compound & case & method & N–Ti bond length at the defect [Å] \\
\hline
rock-salt magnesia & N$_{\mathrm{O}}$-Ti$_{\mathrm{Mg}}$ complex, charge +1, C4v symmetry & PBEsol at r2SCAN's lattice & 1.813 \\